Simulation summary

At the harmonic transition-state theory on RPBE//rev-vdW-DF2 level, the reaction Al(acac)(CH3)* → Al(acac)* + CH3* on Al/Co-terminated CoAl(110) (acac: acetylacetonate) (remark: the program warned about an electronic state) shows a log10 of the forward rate coefficient in s⁻¹ at 200 °C of 13.0, a log10 of the forward rate coefficient in s⁻¹ at 300 °C of 13.1 and a log10 of the forward rate coefficient in s⁻¹ at 400 °C of 13.1.
According to harmonic transition-state theory on r2SCAN+rVV10//rev-vdW-DF2, the reaction CH$_{3}$CHCHCH(a) → CH$_{3}$CCHCH(a) + H(a) on PtSi(011), Si termination, b < a < c axis convention (remark: the same calculation in rev-vdW-DF2 missed its lab check on barriers; the barrier may be too low, as DFT didn't follow the whole path) has a log10 of the forward rate coefficient in s⁻¹ at 200 °C of -0.8, a log10 of the forward rate coefficient in s⁻¹ at 300 °C of 1.6, a log10 of the forward rate coefficient in s⁻¹ at 400 °C of 3.3 and a log10 of the reverse rate coefficient in s⁻¹ per surface site at 300 °C, for unit coverages of the reacting species of 1.2.